transition-state theory on HSE06-D3(BJ)//r2SCAN+rVV10 predicts that the reaction Mo(CO)6 → Mo(CO)5* + CO at a full inhibitor layer of trimethoxy(phenyl)silane (bound by SiPh(OMe)3 + H* → SiC8H11O2* + CH4O; 2.1 per nm²), less one molecule per cell, on amorphous SiO2 with 4.1 OH per nm² (1.45 nm² cell, gas at 10 Pa) (remark: not checked against measurements; one patch of a glass that a learned potential made; the reference layer relaxed to a lower form; the slab has a lower form; with estimated vibrations) has an Arrhenius parameter Ea for the rate constant from the adsorbed state at 250 °C of 1.32 eV, a log10 k_fwd (k_fwd in s⁻¹, adsorbed reactant) at 250 °C of -0.4, a log10 kr (reverse reaction, kr in s⁻¹) at 250 °C of 7.3, a log10 k_des (k_des in s⁻¹) for the gaseous product at 250 °C of 13.0 and a decadic logarithm of the reaction probability per incident molecule at 250 °C of -9.4.

transition-state theory on rev-vdW-DF2//r2SCAN+rVV10 predicts that the reaction O-H* + Hf(NEtMe)4 → O-Hf(NEtMe)3* + HNEtMe (Hf(NEtMe)4 = tetrakis(ethylmethylamido)hafnium) at a full inhibitor layer of acetylacetone (enol) (bound by Hacac + OH* → C5H7O2* + H2O; 3.3 per nm²), less one molecule per cell, on amorphous HfO2 with 6.7 OH/nm² (at a gas pressure of 10 Pa, in a 1.19 nm² simulation cell) (remark: not checked against measurements; crowded by its periodic images; one patch of a glass that a learned potential made; with estimated vibrations) has an Arrhenius parameter Ea for the rate constant from the adsorbed state at 250 °C of 1.95 eV and a log10 k_fwd (k_fwd in s⁻¹, adsorbed reactant) at 250 °C of -10.8.

transition-state theory on rev-vdW-DF2//r2SCAN+rVV10 gives the reaction W(CO)6 → W(CO)5* + CO on NH2/NH-terminated amorphous Si3N4 (4.3 NH2/nm², 4.3 NH/nm²) (at a gas pressure of 10 Pa, in a 1.16 nm² simulation cell) (remark: this method missed its lab check on sticking probabilities; its edge-sharing tetrahedra may be unusually reactive; one patch of a glass that a learned potential made; the slab has a lower form; with estimated vibrations) an Arrhenius parameter Ea for the rate constant from the adsorbed state at 250 °C of 1.25 eV, a log10 k_fwd (k_fwd in s⁻¹, adsorbed reactant) at 250 °C of 0.3, a log10 kr (reverse reaction, kr in s⁻¹) at 250 °C of 3.2 and a decadic logarithm of the reaction probability per incident molecule at 250 °C of -13.2.

transition-state theory on optB88-vdW//r2SCAN+rVV10 predicts that the reaction Ru(EtCp)2 → C14H17Ru* + H* (by C-H scission; Ru(EtCp)2 = bis(ethylcyclopentadienyl)ruthenium) at a full inhibitor layer of hexamethyldisilazane (bound by SiMe3(NHSiMe3) → Si2C6H18N* + ½ H2; 1.9 per nm²) on bare Ru(0001) (1.57 nm² cell, gas at 10 Pa) (remark: not checked against measurements; with estimated vibrations) has an Arrhenius parameter Ea for the rate constant from the adsorbed state at 250 °C of 0.97 eV, a log10 k_fwd (k_fwd in s⁻¹, adsorbed reactant) at 250 °C of 3.5, a log10 kr (reverse reaction, kr in s⁻¹) at 250 °C of 10.0 and a decadic logarithm of the reaction probability per incident molecule at 250 °C of -7.0.